Computed values

We ran r2SCAN meta-GGA on Cr_Ru in RuTi (Pm3̄m, No. 221) (remark: not checked against measurements) and found that its defect formation energy of dissolved Cr, chemical potentials fixed by bulk Cr and bulk Ru is 1.61 eV.
When an extra Ta atom in fluorosilicate glass (SiOF) with 7% F (charge q = +3, EF − E_VBM = Eg/2, mean of the per-cell minimum-energy sites) is calculated with r2SCAN meta-GGA (remark: not checked against measurements; the glass is a bond-switching model), the solution energy with bulk tantalum as the reference state is 7.27 eV and the solution energy relative to a free Ta atom is -0.65 eV.
When Rh_Al in OsAl (Pm3̄m, No. 221) is calculated with optB86b-vdW on r²SCAN geometries (remark: not checked against measurements), the defect formation energy of dissolved Rh, chemical potentials fixed by bulk Rh and bulk Al is 1.91 eV.
When Mg_Al in Ru₂Al₃ (I4/mmm, No. 139) (most stable of the symmetry-inequivalent sites, chemical-potential limits from the pure elements or the onset of spontaneous vacancies, other compounds neglected) is calculated with RPBE on r²SCAN geometries (remark: not checked against measurements), the solution energy of Mg under Ru-rich conditions, relative to bulk Mg is 0.21 eV and the solution energy of Mg under Al-rich conditions, relative to bulk Mg is 1.33 eV.